Crystal & Symmetry & System & Method & Remark & Result \\
\hline
rhombohedral Ti$_4$CrCN$_4$ & R3m, No. 160 & neutral native C interstitial ($\mathrm{C_{i}}$), calculated in a cell of 40 atoms & DFT-PBEsol & doubtful & net spin magnetization integrated over the cell 7.673 μB \\
trigonal KLiSO$_4$ (potassium lithium sulphate) & P31c, No. 159 & Cd at the Li position ($\mathrm{Cd_{Li}}$), sublattice concentration 1/6 & r2SCAN+D4 & - & net spin magnetization integrated over the cell 1 μB; maximum local spin moment 0.193 μB \\
monoclinic Ca$_2$FeSbO$_6$ & P2$_1$/c, No. 14 & neutral Fe vacancy ($\mathrm{V_{Fe}}$), calculated in a cell of 40 atoms & r2SCAN+rVV10 & not the ground state & net spin magnetization integrated over the cell 12 μB; maximum local spin moment 4.045 μB \\
trigonal RbGeSbBr$_6$ & P312, No. 149 & neutral Br vacancy ($\mathrm{V_{Br}}$), calculated in a cell of 27 atoms & DFT (LDA) & - & net spin magnetization integrated over the cell 1 μB; maximum local spin moment 0.249 μB \\
tetragonal Li$_2$TlI$_3$ & P$\bar{4}$m2, No. 115 & Hg at the Tl position ($\mathrm{Hg_{Tl}}$), sublattice concentration 1/4 & HLE17 & doubtful & net spin magnetization integrated over the cell 0.333 μB; maximum local spin moment 0.084 μB \\
Ba3SrTa2O9 & P-3m1 & Ni substituting for Ta, 1 in 4 & optPBE-vdW & - & net spin magnetization integrated over the cell 1 μB; maximum local spin moment 0.175 μB \\
cotunnite-type SnCl2 & Pnma & Al substituting for Sn, 1 in 8 & DFT-PBEsol & - & net spin magnetization integrated over the cell 1 μB; maximum local spin moment 0.438 μB \\
rhombohedral KTe$_3$O$_6$F & R$\bar{3}$, No. 148 & neutral F vacancy ($\mathrm{V_{F}}$), calculated in a cell of 44 atoms & DFT (r2SCAN) & - & net spin magnetization integrated over the cell 1 μB; maximum local spin moment 0.033 μB \\
tetragonal Rb$_3$NiO$_2$ & P4$_2$/mnm, No. 136 & Rh at the Ni position ($\mathrm{Rh_{Ni}}$), sublattice concentration 1/4 & DFT (r2SCAN) & doubtful: two programs disagree under PBEsol & net spin magnetization integrated over the cell 5 μB; maximum local spin moment 1.173 μB \\
monoclinic RbLiMoO$_4$ (lithium rubidium molybdate) & Cc, No. 9 & Pd at the Li position ($\mathrm{Pd_{Li}}$), sublattice concentration 1/4 & DFT-PBEsol & - & net spin magnetization integrated over the cell 1 μB; maximum local spin moment 0.535 μB \\
trigonal In$_2$Al$_4$N$_5$As & P3m1, No. 156 & neutral In vacancy ($\mathrm{V_{In}}$) (site 1 of 2), calculated in a cell of 48 atoms & DFT (r2SCAN) & doubtful: the moment doesn't fit the electron count, so bands are partly filled on this k-mesh & net spin magnetization integrated over the cell 1.25 μB; maximum local spin moment 0.357 μB \\
orthorhombic MgCu$_2$SiSe$_4$ & Pmn2$_1$, No. 31 & Re at the Si position ($\mathrm{Re_{Si}}$), sublattice concentration 1/4 & r2SCAN+D3(BJ) & - & net spin magnetization integrated over the cell 1 μB; maximum local spin moment 0.554 μB \\
tetragonal Ac$_3$O$_4$I & P4/mmm, No. 123 & Te at the I position ($\mathrm{Te_{I}}$), sublattice concentration 1/4 & DFT (r2SCAN) & - & net spin magnetization integrated over the cell 1 μB; maximum local spin moment 0.441 μB \\
rhombohedral perovskite potassium metaniobate & - & Mg at the Nb position ($\mathrm{Mg_{Nb}}$), Mg doping level: 25% & OFR2 & - & net spin magnetization integrated over the cell 3 μB; maximum local spin moment 0.669 μB \\
InGa3Al2N6 & P31m & neutral N vacancy (next to 2 Al, 1 Ga and 1 In), 36-atom cell & DFT-PBEsol & doubtful: the cell isn't fully relaxed & net spin magnetization integrated over the cell 0.397 μB; maximum local spin moment 0.027 μB \\
CuCNS & P63mc & Ti substituting for Cu, 1 in 8 & PBEsol+SOC & - & net spin magnetization integrated over the cell 3.001 μB; maximum local spin moment 1.573 μB; largest orbital moment magnitude on any atom 0.032 μB \\
trigonal Pb$_5$Ge$_3$O$_{11}$ (PGO) & P3, No. 143 & Bi at the Pb position ($\mathrm{Bi_{Pb}}$) (site 7 of 9), sublattice concentration 1/15 & DFT (r2SCAN) & doubtful & net spin magnetization integrated over the cell 0.500 μB; maximum local spin moment 0.007 μB \\
trigonal SrRuIrO$_6$ & P312, No. 149 & neutral Kr interstitial defect ($\mathrm{Kr_{i}}$), calculated in a cell of 27 atoms & DFT (r2SCAN) & doubtful & net spin magnetization integrated over the cell 3 μB; maximum local spin moment 1.405 μB \\
cubic Ti$_4$Co$_7$Ge$_6$ & Im$\bar{3}$m, No. 229 & Sn at the Co position ($\mathrm{Sn_{Co}}$) (6-fold site), sublattice concentration 1/14 & WC & doubtful & net spin magnetization integrated over the cell 0.000 μB \\
rhombohedral La$_3$YO$_6$ & R$\bar{3}$, No. 148 & P at the O position ($\mathrm{P_{O}}$) (site 1 of 2), sublattice concentration 1/24 & DFT (r2SCAN) & - & net spin magnetization integrated over the cell 1 μB; maximum local spin moment 0.527 μB \\
GaAl6P4As3 & R3m & neutral H interstitial, 42-atom cell & r2SCAN+D4 & doubtful & net spin magnetization integrated over the cell 0.125 μB; maximum local spin moment 0.012 μB \\
rhombohedral ordered Ga$_{0.625}$Al$_{0.375}$As & R3m, No. 160 & Pb at the Al position ($\mathrm{Pb_{Al}}$) (site 2 of 3), sublattice concentration 1/9 & r2SCAN+rVV10 & doubtful & net spin magnetization integrated over the cell 0.266 μB; maximum local spin moment 0.030 μB \\
ilmenite-type zinc tin trioxide & R$\bar{3}$, No. 148 & Co at the Sn position ($\mathrm{Co_{Sn}}$), sublattice concentration 1/8 & DFT (r2SCAN) & - & net spin magnetization integrated over the cell 5 μB; maximum local spin moment 3.156 μB \\
monoclinic ordered Cd$_{0.8}$Hg$_{0.2}$Se$_{0.4}$Te$_{0.6}$ & Cm, No. 8 & Bi at the Te position ($\mathrm{Bi_{Te}}$) (site 2 of 3), sublattice concentration 1/9 & r2SCAN+D3(BJ)-ATM & doubtful: the moment doesn't fit the electron count, so bands are partly filled on this k-mesh & net spin magnetization integrated over the cell 0.556 μB; maximum local spin moment 0.110 μB \\
rhombohedral perovskite lanthanum aluminium oxide & - & Ni at the Al position ($\mathrm{Ni_{Al}}$), Ni doping level: 7.14% & DFT (LDA) & - & net spin magnetization integrated over the cell 1 μB; maximum local spin moment 0.719 μB \\
tetragonal CrHfCN & P4/mmm, No. 123 & Pb at the Hf position ($\mathrm{Pb_{Hf}}$), sublattice concentration 1/8 & HISS & - & net spin magnetization integrated over the cell 0.000 μB; maximum local spin moment 2.688 μB \\
α-gallium monotelluride & - & Hg at the Ga position ($\mathrm{Hg_{Ga}}$) (site 1 of 3), sublattice concentration 1/18 & rVV10 & doubtful & net spin magnetization integrated over the cell 0.136 μB; maximum local spin moment 0.015 μB \\
rhombohedral Co$_3$Al$_3$Si & R$\bar{3}$m, No. 166 & Ga at the Si position ($\mathrm{Ga_{Si}}$), sublattice concentration 1/4 & DFT-PBEsol & doubtful & net spin magnetization integrated over the cell 3.675 μB \\
Na2MnZrSe4 & P2/m & neutral Zr-on-Mn antisite, 32-atom cell & DFT (r2SCAN) & not the ground state; doubtful: the moment doesn't fit the electron count, so bands are partly filled on this k-mesh & net spin magnetization integrated over the cell 13.29 μB; maximum local spin moment 4.539 μB \\
monoclinic Cs$_2$Hg$_3$Se$_4$ & C2/m, No. 12 & neutral native Cs interstitial ($\mathrm{Cs_{i}}$), calculated in a cell of 36 atoms & PBEsol+D3(BJ) & doubtful: the moment doesn't fit the electron count, so bands are partly filled on this k-mesh & net spin magnetization integrated over the cell 0.749 μB; maximum local spin moment 0.126 μB \\
tetragonal ZnSnSb$_2$ (zinc tin antimonide) & I$\bar{4}$2d, No. 122 & Fe at the Sn position ($\mathrm{Fe_{Sn}}$), sublattice concentration 1/8 & DFT-PBEsol & doubtful: the moment doesn't fit the electron count, so bands are partly filled on this k-mesh & net spin magnetization integrated over the cell 3.029 μB; maximum local spin moment 2.565 μB \\
B-type Sc2O3 & C2/m & Ti substituting for Sc (site 2 of 3), 1 in 18 & DFT-PBEsol & - & net spin magnetization integrated over the cell 1 μB; maximum local spin moment 0.541 μB \\